According to PET-OMat-S (machine-learned potential), Hf3P2SeS2 (Amm2) (remark: doubtful: the cell and its end members may not have kept one structure) has an energy of mixing from Hf3P2S3 and Hf3P2Se3 in the P-62m structure of 0.655 meV/atom.